DFT results

formula, symmetry, system, theory, remark, result
4H-SiC, P63mc, "F on C's site next to Sc on Si's site, 4H polytype, charge +1, spin 1/2, on the hexagonal site of C and the quasi-cubic site of Si, about Cs symmetry", DD-PBE0 on HSE06 geometries, -, summed spin population Σρ(C) 0.24 electrons; summed spin population Σρ(F) 0.11 electrons; summed spin population Σρ(Sc) 0.10 electrons; summed spin population Σρ(Si) 0.56 electrons
β-Si3N4, P63/m, "C on Si's site next to Ge on Si's site, charge +1, spin 1/2, about C1 symmetry", HSE, -, summed spin population Σρ(C) 0.00 electrons; summed spin population Σρ(Ge) 0.00 electrons; summed spin population Σρ(N) 0.98 electrons; summed spin population Σρ(Si) 0.02 electrons
C, Fd-3m, "In on C's site, charge +1, spin 1, about C3v symmetry", HSE, -, summed spin population Σρ(C) 1.85 electrons; summed spin population Σρ(In) 0.15 electrons
polar orthorhombic HfO2, Pca21, "C_{O}–C_{O} pair, charge +1, spin 1/2, on the O site with 4 Hf at a mean 2.18 Å and the O site with 4 Hf at a mean 2.18 Å, about C1 symmetry", DD-PBE0 on HSE06 geometries, the electron may be partly the host's own, summed spin population Σρ(C) 0.55 electrons; summed spin population Σρ(Hf) 0.26 electrons; summed spin population Σρ(O) 0.19 electrons
Si2N2O, Cmc21, "C on N's site next to N on O's site, charge -1, spin 1/2, about C1 symmetry", r²SCAN on HSE06 geometries, -, summed spin population Σρ(C) 0.73 electrons; summed spin population Σρ(N) 0.18 electrons; summed spin population Σρ(O) 0.04 electrons; summed spin population Σρ(Si) 0.05 electrons
baddeleyite (ZrO2), -, "C_{O}–Ca_{Zr} pair, charge -1, spin 1/2, on the O site with 3 Zr at a mean 2.09 Å, about C1 symmetry", DD-PBE0 on HSE06 geometries, -, summed spin population Σρ(C) 0.69 electrons; summed spin population Σρ(Ca) 0.00 electrons; summed spin population Σρ(O) 0.22 electrons; summed spin population Σρ(Zr) 0.09 electrons
HfZrO4, Pc, "C_{O}–Y_{Zr} pair, polar orthorhombic phase, Hf and Zr in alternate (001) planes, charge 0, spin 1/2, on the O site with 2 Hf and 1 Zr at a mean 2.11 Å, about C1 symmetry", PBEsol on HSE06 geometries, this charge is never the stable one, summed spin population Σρ(C) 0.59 electrons; summed spin population Σρ(Hf) 0.07 electrons; summed spin population Σρ(O) 0.26 electrons; summed spin population Σρ(Y) 0.05 electrons; summed spin population Σρ(Zr) 0.02 electrons